| formula | system | functional | remark | result |
|---|---|---|---|---|
| single Mo impurity in hydrogenated a-SiC with 42% H | 0 charge state, average over supercells | r2SCAN | the glass is a bond-switching model | net spin moment at the initial site of the migration path 0 Bohr magnetons; closest-atom distance from Mo at the starting site for migration 1.70 Å; deformation energy of the glass, initial site of the hop 5.05 eV |
| extra H atom at an interstitial site near the amorphous Al2O3/amorphous InGaZnO4 interface | site in a-InGaZnO4 at 2.1 Å from interface no. 1, bound to 1 O in the +1 state and to 1 Zn in the -1 state | HSE06 | one site in one model | net spin moment of the cell at charge 0 1 Bohr magnetons; Q(H) from IAO analysis, charge state 0 0.02 e; peak single-atom spin from Hirshfeld population analysis, on H, in the 0 charge state 0.56 Bohr magnetons |
| vacant N site near the junction of Si4O5N2 with the (001) surface of Si | site in the amorphous Si4O5N2 film, 1.9 Å off interface 2, CN = 3 (Si) | HSE06 | one site in one model; the defect moves or rebonds away from this site | net spin moment of the cell at charge +1 0.00 Bohr magnetons; minimum Si–Si distance across the vacancy (q = +1) 2.93 Å |
| a Ge vacancy near the interface of pseudomorphic Si0.5Ge0.5 on Si(001) | 0.7 Å into the Si0.5Ge0.5 from interface 1, at a site bonded to 1 Ge + 3 Si | HSE06 | one site in one model | net spin moment of the cell at charge 0 0.00 Bohr magnetons; minimum Si–Si distance across the vacancy (q = 0) 2.94 Å |
| a Si dangling bond (backed by three C) near the interface of SiO2 on the polar faces of 4H-SiC | 0.8 Å into the 4H-SiC from interface 1, the Si face, (0001), of 4H-SiC against SiO2 | HSE06 | one site in one model | net spin moment of the cell at charge -1 0.00 Bohr magnetons; Si–C bond length, the shortest bond of the Si atom, in charge state -1 1.978 Å; Q(Si) from IAO analysis, charge state -1 0.27 e |
| extra H atom at an interstitial site near the amorphous SiO2/amorphous InGaZnO4 interface | d = 6.0 Å from interface 2 into a-InGaZnO4, bonding: 1 O (q = +1), 1 In + 1 Zn (q = -1) | HSE06 | one site in one model | net spin moment of the cell at charge +1 0.00 Bohr magnetons; H–O bond length, the shortest bond of the H atom, in charge state +1 0.970 Å; Q(H) from IAO analysis, charge state +1 0.36 e |
| Se_W point defect in suspended monolayer 2H-WSe2 | - | HSE06 | may be a broken-symmetry spin state; such sites, shapes and spins missed their lab check | net spin magnetic moment (q = 0) 0.0 Bohr magnetons |
| vacant O site near the junction of HfO2 with the (001) surface of Si | 2.6 Å from the lower Si(001) interface (interface 2) into the amorphous HfO2, bonded to 3 Hf atoms | HSE06 | one site in one model | net spin moment of the cell at charge +2 0.00 Bohr magnetons; minimum Hf–Hf distance across the vacancy (q = +2) 3.51 Å |
| Zr-site Se in free-standing 1T-ZrSe2 single layer | - | HSE06 | such sites, shapes and spins missed their lab check | net spin magnetic moment (q = +2) 0.0 Bohr magnetons; net spin magnetic moment (q = 0) 0.0 Bohr magnetons; net spin magnetic moment (q = -1) 1 Bohr magnetons; net spin magnetic moment (q = -2) 0.0 Bohr magnetons |
| an O vacancy with added 2 H near the interface of amorphous HfO2 on amorphous InGaZn4O7 | 0.2 Å into the amorphous HfO2 from interface 1 | HSE06 | one site in one model | net spin moment of the cell at charge +2 0.00 Bohr magnetons |
| N vacancy close to the Si3N4/GaN interface for the two polar orientations of GaN | 1.2 Å deep in a-Si3N4 on Ga-face GaN (0001), interface 1, 1 Ga + 2 Si neighbours | HSE06 | one site in one model | net spin moment of the cell at charge 0 1 Bohr magnetons; shortest distance between neighbouring atoms across the vacancy, Si-Ga, charge state 0 2.56 Å; peak single-atom spin from Hirshfeld population analysis, on Si, in the 0 charge state 0.31 Bohr magnetons |
| Sb at the Sn site of monolayer SnS in its puckered, phosphorene-type phase (free-standing) | - | HSE06 | such sites, shapes and spins missed their lab check | net spin magnetic moment (q = +1) 0.0 Bohr magnetons; nearest-neighbour Sb–S distance in charge state +1 2.42 Å; Bader charge of the Sb atom in charge state +1 1.27 e; net spin magnetic moment (q = 0) 1 Bohr magnetons; nearest-neighbour Sb–S distance in charge state 0 2.43 Å; Bader charge of the Sb atom in charge state 0 0.90 e |
| O-vacancy defect with H and F added, near the a-Al2O3/a-InGaZn4O7 heterointerface | 0.2 Å into the a-Al2O3 from interface 1 | HSE06 | one site in one model | net spin moment of the cell at charge +1 1 Bohr magnetons; peak single-atom spin from Hirshfeld population analysis, on H, in the +1 charge state 0.33 Bohr magnetons |
| SiO2 on Si(001) | Si dangling bond (backed by three Si, a centre of the Pb family) near the interface, 1.0 Å into the Si from interface 1 | HSE06 | one site in one model | net spin moment of the cell at charge -1 0.00 Bohr magnetons; distance from the Si atom to its nearest bonded neighbour, Si, charge state -1 2.337 Å; Q(Si) from IAO analysis, charge state -1 -0.39 e |
| O vacancy close to the GaN(0001)/Al2O3 interface | interface 2 between GaN (N face, (000-1)) and amorphous Al2O3, 3.8 Å into the Al2O3, 4 Al nearest neighbours | HSE06 | one site in one model | net spin moment of the cell at charge 0 0.00 Bohr magnetons; minimum Al–Al distance across the vacancy (q = 0) 2.76 Å |
| SH substituting for N in freestanding monolayer h-BN | - | HSE06 | such sites, shapes and spins missed their lab check | net spin magnetic moment (q = +1) 1 Bohr magnetons; net spin magnetic moment (q = 0) 0.0 Bohr magnetons; net spin magnetic moment (q = -1) 1 Bohr magnetons |
| O vacancy with added N near the interface of orthorhombic Hf0.5Zr0.5O2(100) on amorphous SiO2 | depth into orthorhombic Hf0.5Zr0.5O2 from interface 1: 0.7 Å | HSE06 | one site in one model | net spin moment of the cell at charge -1 0.00 Bohr magnetons; N–Zr bond length, the shortest bond of the N atom, in charge state -1 1.95 Å; Q(N) from IAO analysis, charge state -1 -0.86 e |
| CH_S in free-standing monolayer 1T-SnS2 | - | HSE06 | such sites, shapes and spins missed their lab check | net spin magnetic moment (q = +2) 1 Bohr magnetons; net spin magnetic moment (q = +1) 0.0 Bohr magnetons; net spin magnetic moment (q = 0) 1 Bohr magnetons; net spin magnetic moment (q = -1) 0.0 Bohr magnetons |
| vacant N site near the junction of Si3N4 with the (001) surface of Si | site in the amorphous Si3N4 film, 3.2 Å off interface 1, CN = 3 (Si) | HSE06 | one site in one model | net spin moment of the cell at charge +1 0.00 Bohr magnetons; minimum Si–Si distance across the vacancy (q = +1) 2.58 Å |
| O_S point defect in suspended monolayer 2H-MoS2 | - | HSE06 | such sites, shapes and spins missed their lab check | net spin magnetic moment (q = 0) 0.0 Bohr magnetons; nearest-neighbour O–Mo distance in charge state 0 2.04 Å; Bader charge of the O atom in charge state 0 -1.08 e |
| Zr-site S in free-standing 1T-ZrS2 single layer | - | HSE06 | such sites, shapes and spins missed their lab check | net spin magnetic moment (q = +2) 0.0 Bohr magnetons; net spin magnetic moment (q = +1) 1 Bohr magnetons; net spin magnetic moment (q = 0) 0.0 Bohr magnetons; net spin magnetic moment (q = -1) 1 Bohr magnetons; net spin magnetic moment (q = -2) 0.0 Bohr magnetons |
| substitutional Hf–S vacancy complex, with Hf at the W site, in freestanding monolayer 2H-WS2 | - | HSE06 | the spin is unsure; such sites, shapes and spins missed their lab check | net spin magnetic moment (q = +1) 3 Bohr magnetons; net spin magnetic moment (q = 0) 2 Bohr magnetons |
| threefold-coordinated Si site (two Si neighbors, one O neighbor) with F added to its dangling bond near the Al2O3/Si(001) boundary | depth 0.6 Å in the Si, lower (001) face against Al2O3, interface 2 | HSE06 | one site in one model | net spin moment of the cell at charge 0 0.00 Bohr magnetons; F–Si bond length, the shortest bond of the F atom, in charge state 0 1.619 Å; Q(F) from IAO analysis, charge state 0 -0.53 e |
| an O vacancy with added 2 H near the interface of amorphous Al2O3 on amorphous InGa3Zn2O8 | 0.8 Å into the amorphous InGa3Zn2O8 from interface 2 | HSE06 | one site in one model; the passivant doesn't stay bonded at the defect | net spin moment of the cell at charge +4 0.00 Bohr magnetons |